DFT results

Task: estimate the mBEEF result for La₂Pt₄AgGa₃ (P4̄m2).
Answer: computed bandgap 0.0 eV